{"compound": "AlPtRh2", "space_group": "P4/mmm", "method": "PET-OMat-S (machine-learned potential)", "isotropic shear modulus μ (Hill approximation) [GPa]": 74.83, "Young's modulus E in the Hill approximation [GPa]": 200.9, "elastic stiffness constant C11 [GPa]": 273.6, "elastic stiffness constant C12 [GPa]": 159.0, "elastic stiffness constant C13 [GPa]": 197.7, "elastic stiffness constant C33 [GPa]": 258.7}
{"compound": "InTlSeBr6", "space_group": "I-4", "method": "DFT (PBEsol)", "isotropic shear modulus μ (Hill approximation) [GPa]": 4.85, "Young's modulus E in the Hill approximation [GPa]": 13.42, "highest zone-center phonon frequency of the computed cell [cm⁻¹]": 213.9, "VRH Poisson's ratio": 0.383, "polycrystalline longitudinal sound velocity [km s⁻¹]": 2.161, "transverse acoustic velocity v_T in polycrystalline form [km s⁻¹]": 0.942}
{"compound": "SrAg2S2", "space_group": "I4/mmm", "method": "SevenNet-0 (machine-learned potential)", "isotropic shear modulus μ (Hill approximation) [GPa]": 9.67, "Young's modulus E in the Hill approximation [GPa]": 27.44, "elastic stiffness constant C11 [GPa]": 96.81, "elastic stiffness constant C12 [GPa]": 41.57, "elastic stiffness constant C13 [GPa]": 36.04, "elastic stiffness constant C33 [GPa]": 89.93}
{"compound": "indium(III) phosphate", "space_group": "I-4", "method": "MACE-MPA-0 (machine-learned potential)", "isotropic shear modulus μ (Hill approximation) [GPa]": 11.98, "Young's modulus E in the Hill approximation [GPa]": 29.33, "elastic stiffness constant C11 [GPa]": 43.91, "elastic stiffness constant C12 [GPa]": -4.74, "elastic stiffness constant C13 [GPa]": 13.72, "elastic stiffness constant C33 [GPa]": 26.19}
{"compound": "Sc3In2YN6", "space_group": "P2/m", "method": "DFT (PBEsol)", "isotropic shear modulus μ (Hill approximation) [GPa]": 118.6, "Young's modulus E in the Hill approximation [GPa]": 294.6, "VRH Poisson's ratio": 0.242, "polycrystalline longitudinal sound velocity [km s⁻¹]": 7.571, "transverse acoustic velocity v_T in polycrystalline form [km s⁻¹]": 4.417}
{"compound": "CsClF6", "space_group": "R-3m", "method": "DFT (LDA)", "isotropic shear modulus μ (Hill approximation) [GPa]": 7.78, "Young's modulus E in the Hill approximation [GPa]": 20.91, "elastic stiffness constant C11 [GPa]": 35.70, "elastic stiffness constant C12 [GPa]": 13.81, "elastic stiffness constant C13 [GPa]": 17.33}
{"compound": "PdMg2O4", "space_group": "Cmmm", "method": "MACE-MPA-0 (machine-learned potential)", "isotropic shear modulus μ (Hill approximation) [GPa]": 54.84, "Young's modulus E in the Hill approximation [GPa]": 139.8, "VRH Poisson's ratio": 0.274, "polycrystalline longitudinal sound velocity [km s⁻¹]": 6.218, "transverse acoustic velocity v_T in polycrystalline form [km s⁻¹]": 3.469, "Debye temperature (elastic) [K]": 510.9}
{"compound": "ZrV5C6", "space_group": "P4/mmm", "method": "PET-MAD-S 1.6 (machine-learned potential)", "isotropic shear modulus μ (Hill approximation) [GPa]": 150.9, "Young's modulus E in the Hill approximation [GPa]": 371.4, "elastic stiffness constant C11 [GPa]": 419.3, "elastic stiffness constant C12 [GPa]": 166.7, "elastic stiffness constant C13 [GPa]": 92.12, "elastic stiffness constant C33 [GPa]": 525.0}